Crystal	Symmetry	Functional	Result
Tl$_{2}$CrPaSe$_{4}$	No. 10	r2SCAN+rVV10	μ$_{0M}$ 0.27 T; electron spin polarisation at ε$_{F}$ 100 %
CrPuO$_{6}$	No. 5	r2SCAN+rVV10	μ$_{0M}$ 0.21 T
CsNp(PO$_{4}$)$_{2}$	No. 147	r2SCAN	μ$_{0M}$ 0.11 T
Hf$_{2}$Zr$_{3}$Cu$_{3}$	No. 71	r2SCAN	μ$_{0M}$ 0.14 T; electron spin polarisation at ε$_{F}$ -20 %
LiGdCu2F8	I422	r2SCAN+U	μ$_{0M}$ 0.41 T
Ca$_{3}$CoAl$_{4}$O$_{10}$	No. 29	r2SCAN+U	μ$_{0M}$ 0.15 T
PuZrF$_{7}$	No. 4	r2SCAN+U	μ$_{0M}$ 0.38 T
NbCrCo	No. 38	r2SCAN	μ$_{0M}$ 0.53 T; electron spin polarisation at ε$_{F}$ -9 %